Calculated properties

Calculations on tetragonal tantalum cobalt germanide TaCo₄Ge₅ (P4/mmm) with WC yield a theoretical E_gap of 0.00 eV.

Calculations on orthorhombic Al₃Sb₂As (Cmcm) (+1.2% uniaxial deformation along [001]) with PBEsol yield an average volume per atom of 21.5 Å^3/atom.

With r2SCAN, we obtain for rhombohedral lanthanum iridium oxide La₆IrO₁₂ (R3̄) ((0001) biaxial strain, ε = +1%) a total magnetic moment per atom of 0.16 Bohr magnetons per atom.

With TASK, we obtain for hexagonal potassium yttrium sulfide KYS₂ (P6₃/mmc) an average electron effective mass of 0.63 m0.

Calculations on orthorhombic Ni-Pt-Sn compound NiPtSn₈ (C222) with SevenNet-0 (machine-learned potential) yield a formation enthalpy of -0.23 eV per atom.

Calculations on tetragonal yttrium nickel selenide Y₅NiSe₄ (I4/m) with r2SCAN yield a DOS within ~0.2 eV of E_F of 0.664 states/eV per atom, a Hill shear modulus of 39.12 GPa, an isotropic Young's modulus in the Voigt–Reuss–Hill (VRH) scheme of 99.46 GPa, a stiffness matrix element C11 of 124.7 GPa, a stiffness matrix element C12 of 57.00 GPa and a stiffness matrix element C13 of 28.23 GPa.

Calculations on monoclinic C₄H₁₄F₂CoN₂O₆ (P2₁/c) with PBEsol yield a lowest optical phonon frequency at Γ (imaginary shown as negative) of 49.39 cm-1.

With r2SCAN, we obtain for cubic Ta-Ni-Rh compound Ta₁₂NiRh₃ (Fm3̄) a mass per unit volume of 15.65 g/cc, an average nearest-neighbor distance of 2.636 Å, an a-axis lattice constant of 10.25 Å and a ⟨d_NN⟩ (Ni site, 12-fold coordination) of 2.852 Å.

Calculations on orthorhombic lanthanum cobalt silicide LaCo₄Si (Cmmm) with PBEsol yield a mass per unit volume of 8.149 g/cc, an average nearest-neighbor distance of 2.463 Å, an a-axis lattice constant of 5.054 Å, a unit cell dimension b of 8.214 Å, a c-axis lattice parameter of 3.954 Å and a mean first-shell distance ⟨R⟩ for the Co site of 2.560 Å.

With HSE06, we obtain for tetragonal Ba₂ZrGeO₆ (P4/mmm) a strong optical absorption onset E_onset at 10 μm⁻¹ of 5.782 eV, a reflectance R at λ = 589 nm of 11.59 %, an optical constant n at 589 nm of 2.032, an extinction coefficient k at 589 nm of 0.000, an optical constant n at 193 nm of 2.675 and an extinction coefficient k at 193 nm of 0.510.

With HSE06, we obtain for Cd2Hg3S5 (R3m) a theoretical lowest direct band-gap energy E_dir of 0.928 eV.

With r2SCAN, we obtain for orthorhombic Mg-Y-Ag compound MgY₂Ag (Ima2) a mass per unit volume of 4.972 g/cc, an average nearest-neighbor distance of 3.071 Å, an a-axis lattice constant of 7.373 Å, a unit cell dimension b of 7.836 Å and a c-axis lattice parameter of 14.33 Å.

Calculations on monoclinic Cu₄CoSi₂S₇ (C2) with PBEsol (remark: not the ground state) yield a theoretical E_gap of 0.00 eV.

Calculations on monoclinic C₄H₁₄Br₂CoN₂O₆ (P2₁/c) (in the unit cell of C₄H₁₄Cl₂CoN₂O₆) with r2SCAN yield a highest spin magnetic moment among all atomic sites of 2.622 Bohr magnetons.

Calculations on trigonal palladium copper telluride PdCu₂Te₆ (P3̄1m) with PBEsol yield a formation enthalpy of -0.15 eV per atom.

With mBJ, we obtain for tetragonal Mg₃BN₃ (P4/mmm) ((001)-plane biaxial strain: +2%, cell clamped out of plane) a theoretical E_gap of 1.18 eV.

Calculations on cubic Ta-V compound TaV₂ (Fd3̄m) (in the unit cell of TaMo₂) with r2SCAN yield an average nearest-neighbor distance of 2.769 Å and a ⟨d_NN⟩ (V site, 6-fold coordination) of 2.619 Å.

With HSE06, we obtain for trigonal V₂TiS₄Se₂ (P3m1) a total magnetic moment per atom of 0.23 Bohr magnetons per atom.

Calculations on orthorhombic magnesium zinc telluride MgZn₂Te₃ (Imm2) with MACE-MPA-0 (machine-learned potential) yield an average volume per atom of 31.4 Å^3/atom.

With HSE06, we obtain for tetragonal Cs₂KMoBrCl₅ (I4mm) a highest spin magnetic moment among all atomic sites of 2.540 Bohr magnetons.

Calculations on tetragonal copper indium germanide Cu₉In₂Ge (P4/mmm) ((110)-plane biaxial strain: +2%, cell clamped out of plane) with r2SCAN+SOC yield a theoretical E_gap of 0.00 eV.

Calculations on orthorhombic Pt-Cd compound Pt₅Cd (Cmmm) with r2SCAN yield a theoretical E_gap of 0.00 eV.

With r2SCAN, we obtain for hexagonal Co-Ag-Cu-In compound Co₂AgCu₂In (P6̄m2) an average volume per atom of 14.1 Å^3/atom.

With WC, we obtain for LuS2 (C2/m) a formation enthalpy of -1.73 eV per atom.

Calculations on C6H9N3S2 (P21) (+1.2% biaxial strain in the (001) plane) with r2SCAN+D3(BJ) yield an a-axis lattice constant of 6.180 Å, a unit cell dimension b of 7.545 Å, a c-axis lattice parameter of 10.17 Å, a mass per unit volume of 1.313 g/cc, an average nearest-neighbor distance of 1.177 Å and a shortest S–neighbor distance in the first coordination shell of 1.676 Å.

With PET-MAD-S 1.6+D3(BJ) (machine-learned potential), we obtain for orthorhombic ordered Cs₁.₅Na₀.₅PdH₂ (Amm2) a lowest optical phonon frequency at Γ (imaginary shown as negative) of -61.64 cm-1.

Calculations on a sheet of ScSbSe3 (-0.8% biaxial strain in its plane) with HSE06 yield a theoretical E_gap of 1.66 eV.

Calculations on Co2Pt2Ni3 (Cm) with BEEF-vdW yield a DOS within ~0.2 eV of E_F of 1.092 states/eV per atom, a spin polarization near E_F of -73.47 % and a highest spin magnetic moment among all atomic sites of 1.857 Bohr magnetons.

Calculations on rhombohedral Pb₂SiC (R3m) (at p = 1.5 GPa) with PET-MAD-S 1.6 (machine-learned potential) (remark: doubtful: it relaxed to a cell whose proportions differ from the given one's by over 8%) yield an average volume per atom of 22.0 Å^3/atom.

With BEEF-vdW, we obtain for orthorhombic molybdenum phosphide MoP₂ (Cmc2₁) (at p = 6 GPa) an average volume per atom of 14.3 Å^3/atom.

Calculations on tetragonal Ru-Cu-Ga compound RuCu₃Ga₅ (I4̄m2) (at p = 5 GPa) with r2SCAN yield an a-axis lattice constant of 3.868 Å, a c-axis lattice parameter of 17.92 Å, a mass per unit volume of 7.933 g/cc, an average nearest-neighbor distance of 2.392 Å, a shortest Ga–neighbor distance in the first coordination shell of 2.358 Å and a first-shell Ga bond distance (max.) of 3.076 Å.

Calculations on tetragonal Ca₂CoO₃Br (P4/nmm) with HSE06+D3(BJ) yield a theoretical E_gap of 2.82 eV.